PuCuRbS3 (Cmcm) | r2SCAN+rVV10 | size of the Cu NMR quadrupolar coupling CQ 3.15 MHz | highest ν_NQR(Cu) 1.66 MHz
C16H10Cu3N7S3 (P1) | r2SCAN+rVV10 | compression modulus 16 GPa